## rhombohedral indium gallium zinc oxide [#160], Re incorporated on the In sublattice (ReIn), ordered model, q = +1, spin moment 3 μB
PBEsol (partly with r2SCAN force constants) + T-matrix results
remark: not checked against measurements; the defect's scattering is probably a little low; a charged defect's resonance can depend on the cell's size; leaves out scattering by the defect's spin or reorientation; the real, disordered material conducts heat much less well
lowest resonant phonon-scattering frequency, sharp or broad, from the scattering phase shifts: 2.4 THz

## indium phosphide, Au incorporated on the In sublattice (AuIn), neutral defect with 2 unpaired electrons
PBEsol (partly with r2SCAN force constants) + T-matrix results
remark: not checked against measurements; leaves out scattering by the defect's spin or reorientation; from a small supercell, whose images affect the defect strongly; sensitive to a small gap between the defect's levels
lowest resonant phonon-scattering frequency, sharp or broad, from the scattering phase shifts: 1.2 THz

## magnesium oxide, Rh incorporated on the Mg sublattice (RhMg), defect charge of +1
r2SCAN + T-matrix results
remark: not checked against measurements; the defect's scattering is probably a little low; a charged defect's resonance can depend on the cell's size
lowest resonant phonon-scattering frequency, sharp or broad, from the scattering phase shifts: 14 THz

## 4H-silicon carbide [#186], interstitial As atom (As_i), 4H, charge state 0, 1 unpaired electron(s)
r2SCAN + T-matrix results
remark: not checked against measurements; leaves out scattering by the defect's spin or reorientation
lowest resonant phonon-scattering frequency, sharp or broad, from the scattering phase shifts: 4.8 THz